Simulation summary

ferroelectric o-phase (Pca21) ZrO2 (001) layer between two grounded Ti-terminated TiN (111) contacts, 8 cation planes thick, rock-salt TiN strained to fit the film, abrupt single-domain model, polarization counted from cubic fluorite, with 1 O removed for each outermost cation at its top interface, polarized away from the top interface
functional: PBEsol on r²SCAN+rVV10 geometries
remark: not checked against measurements; includes any change in the interface's reconstruction
reduction energy of the stoichiometric interface (relative to O2 at 0 K, uncorrected): 5.32 eV per O removed

shorted metal-ferroelectric-metal structure of Pca2_1 ZrO2(001) with Mo(110) as top and bottom electrodes, 8 cation planes thick, bcc Mo strained to fit the film, abrupt single-domain model, polarization counted from cubic fluorite, with 1/2 O removed for each outermost cation at its top interface, polarized away from the top interface
functional: r²SCAN+rVV10
remark: not checked against measurements; includes any change in the interface's reconstruction
reduction energy of the stoichiometric interface (relative to O2 at 0 K, uncorrected): 4.51 eV per O removed